Calculated properties

At the evGW0@r2SCAN level, RbTlPdF3Br (Pm) (+2% biaxial strain in the (001) plane) shows a computed E_g of 4.72 eV.

According to PBEsol, AgCd2AlSe4 (No. 121) (remark: doubtful) has a mean high-frequency relative permittivity of 7.707 and a long-wavelength refractive index n_∞ averaged over polarisation directions of 2.776.

According to r2SCAN, RbTlO2 (R3m) (remark: without LO-TO splitting) has a highest optical phonon frequency at Γ of 425 cm⁻¹.

At the PBEsol level, Fe3Ag3O4 (No. 166) (remark: not the ground state) shows a computed E_g of 0.00 eV.

According to WC, Ba2IrO4 (I4/mmm) has a density of states N(E) averaged over approximately E_F ± 0.2 eV of 0.537 states/eV per atom.

According to LDA, InGa5PBi5 (Pmm2) (remark: doubtful: it includes the strain energy of another functional's geometry) has a heat of formation of 0.05 eV per atom.

According to r2SCAN, Ba2CrVSO5 (No. 107) (remark: not the ground state) has a magnetization M of 0.30 Bohr magnetons per atom.

According to LDA, RbBe2F5 (No. 5) (under +6.75% shear between [001] and [010]) has a computed minimum direct band gap of 6.906 eV.